compound, space group, method, remark, result
CeNi5, P6/mmm, r²SCAN, -, largest atomic moment 0.47 μB; magnetisation 0.16 T; size of the spin polarisation at Fermi level 53 %
orthorhombic HfPdAl, #38, r²SCAN, the magnetic order is undecided, largest atomic moment 0.33 μB; magnetisation 0.10 T; size of the spin polarisation at Fermi level 22 %; lead of parallel spins over the best other order 1 meV per magnetic atom
ScIrO4, P2/c, r²SCAN, -, largest atomic moment 0.70 μB; magnetisation 0.00 T; size of the spin polarisation at Fermi level 0.00 %; lead of parallel spins over the best other order -25 meV per magnetic atom
FeGa, Pmna, r²SCAN, -, largest atomic moment 2.56 μB; magnetisation 0.00 T; size of the spin polarisation at Fermi level 0.00 %; lead of parallel spins over the best other order -4 meV per magnetic atom